DFT results

At the PET-MAD-S 1.6 (machine-learned potential) level, Zn2SeTe (space group No. 115) (at 6 GPa) shows an isotropic average of the lattice thermal conductivity tensor at 300 K of 16.97 W m⁻¹ K⁻¹, a κ_L perpendicular to c at 300 K of 17.37 W m⁻¹ K⁻¹, a phonon thermal conductivity along the c-axis at 300 K of 16.18 W m⁻¹ K⁻¹ and an isotropic average of the lattice thermal conductivity tensor at 300 K in the absence of isotopic disorder of 17.96 W m⁻¹ K⁻¹.
At the PBEsol level, Ga3Pt2 (space group No. 164) (on the lattice of Pt2Cu3) shows an electrical resistivity at 300 K of 14.1 μΩ-cm.
At the PBEsol level, sodium chloride shows a bulk modulus B_0 of 26 GPa. In experiments on it, the bulk modulus is 24 GPa (rock salt).
At the r2SCAN level, B1 rubidium hydride shows a harmonic average of the effective mass of holes over crystal directions of 0.990 m_0.